First-principles data

Task: estimate the PBEsol result for TaPdZn₂ (#123).
Answer: heat of formation -0.24 eV atom⁻¹

Q: What does SevenNet-0 (machine-learned potential) give for BaMnSb (#129) (remark: not the ground state)?
A: The heat of formation is -0.44 eV atom⁻¹.

Q: What does PBEsol give for TiTaO4 (I41md)?
A: The heat of formation is -2.93 eV atom⁻¹.

Task: estimate the HSE06 result for WV₅N₃ (#156).
Answer: heat of formation -0.77 eV atom⁻¹

Q: What does HSE06 give for InGa₃AlN₅ (#160)?
A: The heat of formation is -0.54 eV atom⁻¹.

Q: What does LDA give for CsRbSe (#129)?
A: The heat of formation is -1.28 eV atom⁻¹.

Task: estimate the mBEEF result for TiCo₄Ga (#216) (remark: doubtful).
Answer: heat of formation -0.28 eV atom⁻¹

Task: estimate the HSE06 result for TaCu2 (P63/mmc).
Answer: heat of formation 0.31 eV atom⁻¹